RPBE predicts that MoWNb2S8 (Pmm2, No. 25) has a density of states within about 0.4 eV of the Fermi energy of 0.427 states/eV per atom. DFT-PBE predicts that ZrHfCN (R3m, No. 160) (under biaxial strain of -2% in the (0001) plane) (remark: doubtful: the k-mesh, or the interpolation on it, may be too coarse) has a density of states within about 0.2 eV of the Fermi energy of 0.246 states/eV per atom and a ⟨v_F⟩ of 8.300 10⁵ m/s. PET-OMAD-S (machine-learned potential) predicts that Sc5Al2N7 (C2/m) has a V/N of 10.4 Å3/atom. DFT-PBEsol gives Hg2CuTi-type CoMn2Ge (remark: doubtful) a V/N of 11.3 Å3/atom.